Calculations on the reaction B2* → 2 B* on Al-terminated θ-CuAl2(001) with rev-vdW-DF2 (remark: the saddle has no imaginary mode on a rigid slab; the surface itself rearranges; the barrier may be too low, as DFT didn't follow the whole path) yield a B···B distance in the TS, breaking bond of 2.58 angstrom, a q_ads(TS), net Bader charge of -4.18 e and an E_ZPE(TS) − E_ZPE(IS) of -0.05 eV.
Calculations on B2* -> 2 B* on Al-terminated RuAl(100) with rev-vdW-DF2 (remark: the saddle has no imaginary mode on a rigid slab) yield a B···B distance in the TS, breaking bond of 2.58 angstrom, a q_ads(TS), net Bader charge of -3.47 e and an E_ZPE(TS) − E_ZPE(IS) of -0.06 eV.
With rev-vdW-DF2, we obtain for breakdown of B2 already adsorbed on mixed aluminum/iridium-terminated IrAl(110) into 2 adsorbed boron atoms a B···B distance in the TS, breaking bond of 2.60 angstrom, a magnitude of the TS imaginary frequency with the slab atoms held fixed of 160 1/cm, a q_ads(TS), net Bader charge of -0.13 e and an E_ZPE(TS) − E_ZPE(IS) of -0.06 eV.
With rev-vdW-DF2, we obtain for B2* -> 2 B* on Si-terminated NiSi₂(111) a B···B distance in the TS, breaking bond of 2.39 angstrom, a magnitude of the TS imaginary frequency with the slab atoms held fixed of 209 1/cm, a q_ads(TS), net Bader charge of -1.82 e and an E_ZPE(TS) − E_ZPE(IS) of -0.05 eV.
With rev-vdW-DF2, we obtain for breakdown of B2 already adsorbed on mixed cobalt/silicon-terminated CoSi(100) into 2 adsorbed boron atoms (remark: the saddle has no imaginary mode on a rigid slab; a lower path, on which other bonds change too, may exist; the barrier may be far too high, as the path may not begin at the reactant's lowest pose) a B···B distance in the TS, breaking bond of 2.52 angstrom, a q_ads(TS), net Bader charge of -1.28 e and an E_ZPE(TS) − E_ZPE(IS) of -0.06 eV.
Calculations on breakdown of B2 already adsorbed on mixed aluminum/nickel-terminated NiAl(110) into 2 adsorbed boron atoms with rev-vdW-DF2 (remark: the saddle has no imaginary mode on a rigid slab; the surface itself rearranges) yield a B···B distance in the TS, breaking bond of 2.53 angstrom, a q_ads(TS), net Bader charge of -1.98 e and an E_ZPE(TS) − E_ZPE(IS) of -0.03 eV.